Computed values

Within PBE, molybdenum diphosphide (C2/m) is found to have a centre of the filled Mo d states of -3.29 eV.